First-principles data

Tl2S (P-3m1, #164) | HSE06+D3 | calculated bandgap energy: 0.00 eV [experiment: Tl2S (R-3): band gap = 1.2 eV]